First-principles data

Crystal	Symmetry	Case	Functional	Remark	Result
methylated amorphous SiO2 with 2.8 × 10¹⁴ Si-CH3/cm² and 1.4 × 10¹⁴ OH/cm² (SiOCH model)	-	tris(acetylacetonato)iridium adsorbed on a full inhibitor layer of (dimethylamino)trimethylsilane (bound by SiMe3(NMe2) + H* → SiC3H9* + C2H7N; 0.7 per nm²), 1.45 nm² cell, gas at 10 Pa	transition-state theory on rev-vdW-DF2//r²SCAN+rVV10	not checked against measurements; crowded by its periodic images; one patch of a glass that a learned potential made; the slab may have a lower form; with estimated vibrations	log10 of the equilibrium fractional coverage by the intact molecule at 250 °C, ignoring reactions -7.4
one Y atom on a suspended graphene membrane with a four-atom pore made by removing one C and the three atoms bonded to it	-	-	r²SCAN+rVV10	this method missed its lab check	binding energy at the global-minimum site with respect to the free atom, positive if bound 5.93 eV; penetration transition-state energy vs. free atom -4.89 eV; energy of the Y atom at its global minimum site, bulk Y as reference -1.59 eV; energy of the penetration transition state referenced to bulk Y -0.55 eV; energy at the most stable site relative to an adatom on the pristine sheet -4.18 eV; energy at the top of the pass-through path measured from the adatom state on the pristine monolayer -3.14 eV
initially bare InP(110), after adsorbing 12.2 Cl per nm²	-	removal of one surface atom as PCl3(g), 1.47 nm² cell	RPBE//r²SCAN+rVV10	not checked against measurements; a rebuilt layer, which a real surface needn't reach; an upper bound	energy of removal at the most favourable site found, using surface ligands where any are needed 0.35 eV
zinc-blende aluminium phosphide	F-43m, #216	Sb substitutional on Al, charge +2, no free-carrier scattering, 1e20 defects/cm³	HSE06 (partly with r²SCAN force constants) + T-matrix and Boltzmann transport	the same calculation in r2SCAN missed its lab check on dopants that give free carriers; the defect's scattering is probably a little low	κL (300 K, defect IFC perturbation only) 86.6 W/(m·K)
the gas-phase dissociation ZnH(NMe2) → ZnH + NMe2	-	-	r²SCAN-D4//ωB97X-D3(BJ)	not checked against measurements	bond dissociation energy (BDE) at 0 K 2.74 eV
amorphous Ga-Zn oxide (Ga:Zn = 1:5)	-	O atom (bonded to 1 Ga and 3 Zn; 2.84 Å from the defect) at an O vacancy holding two H (charge 0; as two H on metals; the missing O was bonded to 2 Ga and 1 Zn; nearest metals Ga at 1.7 Å, Zn at 1.9 Å, Ga at 2.9 Å, Zn at 3.4 Å and Zn at 3.6 Å)	r2SCAN meta-GGA	such values missed their lab check; a learned potential made the glass; includes a lasting rearrangement of the glass	oxygen-17 quadrupolar coupling C_Q 2.75 MHz; quadrupolar asymmetry parameter ηQ 0.58
amorphous InGaZnO4	-	O atom (bonded to 2 In and 1 Ga; 3.59 Å from the defect) at interstitial H (charge -1; as a hydroxyl; nearest metals Zn at 2.3 Å, Zn at 2.5 Å, Ga at 2.6 Å, Zn at 2.6 Å and Ga at 2.7 Å)	r2SCAN meta-GGA	not checked against measurements; a learned potential made the glass; metals trap two of the electrons, and in HSE06 such forms are almost never as stable as charge +1; without the cell's charged background, about 0.2 eV higher per unit of positive charge; with the core hole its sign may differ	O 1s XPS binding energy shift (initial-state approximation) referenced to the mean of all O sites in the defect-free film -0.05 eV; O 1s binding energy shift in the initial-state approximation, relative to the same atom without the defect 0.54 eV
Rh-on-Rh(111) thermal ALD with Rh[MeC(NMe)2](CO)2 and H2 half-cycles	-	doses: 10 Pa for 2 s then 100 Pa for 10 s, with 5 s purges, Me-amd: N,N'-dimethylacetamidinate	a mean-field microkinetic model on RPBE//rev-vdW-DF2 (worse than guessing on published processes)	this model missed its lab check; the model has no sink for the precursor's carbon, so any that stays limits growth; self-limited growth, with solid C favoured; growth that counts as self-limited may still rise with the dose	net areal density of Rh atoms added per cycle at 400 °C 24 atoms/nm²
amorphous HfO2 with 6.7 OH per nm²	-	reaction OH* + FC6H4NH2 → C6H5FN* + H2O, 1.19 nm² cell, gas at 10 Pa	transition-state theory on r²SCAN+rVV10	this method missed its lab check on sticking probabilities; a lower path may exist; one patch of a glass that a learned potential made	Arrhenius activation energy referenced to the adsorbed state at 250 °C 0.93 eV; log10(A / s⁻¹) for the reaction from the adsorbed state at 250 °C 13.1; log10 of the rate constant from the adsorbed state in s⁻¹ at 250 °C 4.1; log10 of the reaction probability at 250 °C -6.8
CH2CCH2 adsorbed on Ru(0001)	-	-	r²SCAN+rVV10//rev-vdW-DF2	the same calculation in rev-vdW-DF2 missed its lab check	adsorption energy, with more negative values meaning stronger binding -2.88 eV; ΔE_form (ref. CH4(g) and H2(g)) 2.32 eV
alpha-aluminum oxide	-	Zn substitutional on Al, in its lowest form at each charge	HSE06 hybrid DFT	the supercell may bias an open shell's anisotropy; it may have changed its form; not checked against measurements	thermodynamic transition level ε(+1/0) relative to the valence band maximum at a hydrostatic volumetric strain of +1.5% 0.557 eV; (+1/0) charge transition level above the VBM at +2% biaxial strain in the (001) plane 0.449 eV; (+1/0) charge transition level above the VBM at +1% strain under uniaxial stress along [100], most favorable defect orientation 0.537 eV
MgO	Fm-3m	Ni on Mg's site	HSE06 hybrid DFT	-	minimum Ni–O interatomic distance in charge state +2 1.91 Å; displacement of Ni from the lattice site in charge state +2 0.00 Å; minimum Ni–O interatomic distance in charge state +1 1.94 Å; displacement of Ni from the lattice site in charge state +1 0.00 Å; minimum Ni–O interatomic distance in charge state 0 2.10 Å; displacement of Ni from the lattice site in charge state 0 0.00 Å
amorphous TiO2 with 4.1 OH per 100 Å² of surface	-	MoO2Cl2 adsorbed on a full inhibitor layer of trimethoxy(propyl)silane (bound by Si(nPr)(OMe)3 + H* → SiC5H13O2* + CH4O; 2.0 per nm²), 1.46 nm² cell	transition-state theory on rev-vdW-DF2//r²SCAN+rVV10	not checked against measurements; one patch of a glass that a learned potential made; with estimated vibrations	Arrhenius desorption activation energy of the intact molecule at 400 °C 1.14 eV; log10 of the rate coefficient for molecular desorption in s⁻¹ at 250 °C 6.9; log10 of the rate coefficient for molecular desorption in s⁻¹ at 400 °C 9.4; log10 of the rate coefficient for molecular desorption in s⁻¹ at 550 °C 10.9
second transition state in the aqueous cleavage of the Si-N bond of Si(NH2)-NH at a corner of the cage Si4(NH)6, whose other corners bear H (a cluster model of silicon nitride) by water (helped by H3PO4)	-	3 further explicit waters, etchant at 1 mol/L, associative path; at this point: Si-N breaks and H transfer	ωB97M-V/SMD//B3LYP-D4	-	Si–N(leaving group) Wiberg bond index 0.26; IAO atomic charge at the Si centre 1.72 e; charge of the departing N atom in the intrinsic atomic orbital basis -0.97 e
the reaction SiHF* → SiF* + H* on Si-terminated CoSi2(111)	-	-	rev-vdW-DF2	this method missed its lab check	forward activation barrier from the adsorbed reactant 0.96 eV
acid dissociation [Sc(OH)(H2O)5]²⁺ ⇌ [Sc(OH)2(H2O)4]⁺ + H⁺ in water	-	-	r²SCAN-D4/SMD//B3LYP-D4 with 12 explicit outer waters	the same calculation in ωB97M-V/SMD missed its lab check; the method's mean absolute error on like measurements is 2.6 log units	acid dissociation constant (pKa) at 25 °C 4.4
a 5-atom Au cluster on TiN(111), with a full layer of O in the places of the next N	-	lowest form found, unreacted with the surface	RPBE	the same calculation in r2SCAN+rVV10 missed its lab check; a larger cell may hold a lower, longer shape; rests on an intact structure that is metastable against reacting with the surface; an idealized termination	Eb = [n E_adatom/slab − E_cluster/slab − (n − 1) E_slab]/n 1.54 eV; energy to split into supported clusters of 3 and 2 atoms 1.79 eV
BaPdAs	P-6m2, #187	r2SCAN structure	r²SCAN with spin–orbit coupling + Boltzmann transport with a constant mean free path	the same calculation in r2SCAN missed its lab check; without dispersion, so weakly bound layers or chains may lie too far apart; so anisotropic that a polycrystal's value can lie far from the mean	low-field Hall coefficient R0 for H ∥ a at T = 295 K 8.27 ×10⁻¹⁰ m³/C; low-field ordinary Hall coefficient RH at 295 K for B ∥ c 5.23 ×10⁻¹⁰ m³/C; ordinary ⟨RH⟩ (295 K, B → 0, orientation average) 7.26 ×10⁻¹⁰ m³/C
amorphous In-Ga-Zn oxide (In:Ga:Zn = 2:1:3)	-	O vacancy (charge +1; the missing O was bonded to 1 In and 2 Zn; nearest metals Zn at 1.5 Å, In at 2.0 Å, Zn at 2.6 Å, Zn at 3.3 Å and Zn at 3.4 Å)	HSE06 hybrid DFT	not checked against measurements; a learned potential made the glass; it may ionize in a larger cell	energy above the average of the two neighbouring charge states (positive values indicate a form that is never stable) 0.79 eV
the gas-phase reaction Al(CH3CH(CH2)CH3)2I → AlI + CH3CH(CH3)CH2CH2CH(CH3)CH3	-	-	rev-vdW-DF2//PBE0-D3(BJ)	not checked against measurements	298 K enthalpy of reaction 77.6 kJ mol⁻¹
wurtzite GaN co-doped with Mg (16.7% of cation sites) and Zr (16.7% of cation sites)	-	(0001) film at 0% biaxial strain, one quasi-random Ga32Mg8Zr8N48 cell, single domain	r²SCAN+rVV10	this method missed its lab check	clamped-film piezoelectric coefficient d33,f along the film normal 7.48 pm/V
gas-phase reaction AlH2Et → AlH + C2H6	-	-	transition-state theory on ωB97M(2)//PBE0-D3(BJ)	not checked against measurements	log10 of the first-order rate coefficient at the high-pressure limit, in s⁻¹, at 200 °C -16.0; log10 of the first-order rate coefficient at the high-pressure limit, in s⁻¹, at 300 °C -11.0; log10 of the first-order rate coefficient at the high-pressure limit, in s⁻¹, at 400 °C -7.4
cubic La2O3	Ia-3	Ge on La's site, on the 8a site with 6 O neighbours at a mean 2.45 Å, with the pure elements as reservoirs	r²SCAN with HSE06 band edges	not checked against measurements	defect formation energy at mid-gap 6.08 eV; equilibrium charge state for a mid-gap Fermi level 1 e
Ta4N3	I4/mmm, #139	Ta vacancy hopping, an ordered alloy, self-diffusion	optB86b-vdW on r²SCAN geometries	not checked against measurements; activation energies built on it missed their lab check	in-plane migration barrier, (001) plane 3.46 eV; upper-bound activation energy for migration in three dimensions 4.88 eV
Si(100)-(2×1):Cl with one Cl on each dimer atom	-	etch step H(g) → H (on its neighbour Si), with the surface's Si-Si parted (the first reaction of H• near the Si-Si back bond of (*Si)2(*SiCl)SiCl), 1.18 nm² cell	HSE06-D3(BJ)//r²SCAN+rVV10 with a CCSD(T) cluster correction	this method missed its lab check on barriers; a lower path may exist; another bond may react more easily; semilocal DFT tends to lower or remove radicals' barriers; the saddle may be that of another motion	activation energy from the adsorbed state 0.06 eV; transition state energy with respect to the separated reactants 0.04 eV; energy barrier for the back reaction 0.88 eV; overall barrier (largest rise from any state to a later one) 0.06 eV
GeSi3	P-4m2, #115	C interstitial, an ordered alloy	HSE06 hybrid DFT	a lower state may be missing; this method missed its lab check on levels	emission FWHM at 300 K for electron capture in charge state +1 0.20 eV
(Al,Si):HfO2, tetragonal P42/nmc, 12.5% Al plus 6.25% Si cation-site substitution with compensating vacancies on 3.12% of O sites	-	stress-free, one quasi-random Hf26Al4Si2O62 cell	r²SCAN+rVV10	the tetragonal cell is distorted, and is tetragonal only on average	Al effective coordination number 4.6; mean bond length at Al sites 1.844 Å; Hf effective coordination number 6.3; mean bond length at Hf sites 2.114 Å; Si effective coordination number 4.0; mean bond length at Si sites 1.657 Å
SiH4 adsorbed on bare AlN(10-10)	-	coverage 1.08 per nm², reacted: split into SiH3 (on N) and H (on Al), 1 Si-H bond opened	rev-vdW-DF2//r²SCAN+rVV10	not checked against measurements; other products may be lower	adsorption energy with surface reaction, referenced to the gas-phase molecule (exothermic negative) -2.37 eV
van der Waals stack of 5 WS2 monolayers arranged as AbA CaC AbA CaC AbA	-	sites lettered from the bottom, anions in capitals	HSE06 on r²SCAN+rVV10 geometries	not checked against measurements	CB edge position (K point) vs. top vacuum level -3.851 eV; proportion of the conduction-band-edge state localised in layer 1 from the bottom 0.00 %; proportion of the conduction-band-edge state localised in layer 2 from the bottom 50 %; proportion of the conduction-band-edge state localised in layer 3 from the bottom 0.00 %; proportion of the conduction-band-edge state localised in layer 4 from the bottom 50 %; proportion of the conduction-band-edge state localised in layer 5 from the bottom 0.00 %
an isolated pair of neutral Sr and Te atoms	-	lowest electronic state found, spin-unrestricted	scalar-relativistic LDA	unlike r2SCAN's	net number of unpaired electrons at 0.45 Å 2; net number of unpaired electrons at 1.4 Å 0.00
a free-standing (100) film of 6 cation layers cut from rock salt (Fm-3m) GaN	-	bare	r²SCAN+rVV10	not checked against measurements	layer-averaged bond length for cation layer 1 (layer 1 outermost, both faces averaged) 2.100 Å; layer-averaged bond length for cation layer 2 (layer 1 outermost, both faces averaged) 2.109 Å; layer-averaged bond length for cation layer 3 (layer 1 outermost, both faces averaged) 2.107 Å
unsupported 6-cation-layer (001) slab cleaved from ferroelectric o-Hf0.5Zr0.5O2 (Pca21)	-	polar axis c, Hf and Zr in alternate planes, with 1 HF taken up on each face per 26 Å² cell, faces named by its polarization as cut	r²SCAN+rVV10	not checked against measurements; the film left that phase as it relaxed, and what it became depends on the search	mean QTAIM charge of the cations in cation plane 1 from the surface at the positive end of the polarization 2.64 e; mean QTAIM charge of the cations in cation plane 2 from the surface at the positive end of the polarization 2.66 e; mean QTAIM charge of the cations in cation plane 3 from the surface at the positive end of the polarization 2.66 e; mean QTAIM charge of the cations in cation plane 4 from the surface at the positive end of the polarization 2.66 e; mean QTAIM charge of the cations in cation plane 5 from the surface at the positive end of the polarization 2.66 e; mean QTAIM charge of the cations in cation plane 6 from the surface at the positive end of the polarization 2.64 e